First-principles data

hexagonal CaRh2In9 (P6/mmm)
functional: r2SCAN meta-GGA
electric field gradient Vzz at Ca: -0.33 ×10²¹ V/m²
asymmetry parameter of the electric field gradient at Ca: 0.00
Ca quadrupolar coupling constant CQ (absolute value): 0.330 MHz
position of the highest-frequency peak in the calcium NQR spectrum: 0.071 MHz

CaAgW2O8 (P-1)
functional: r2SCAN meta-GGA
electric field gradient Vzz at W: -18.5 ×10²¹ V/m²
asymmetry parameter of the electric field gradient at W: 0.97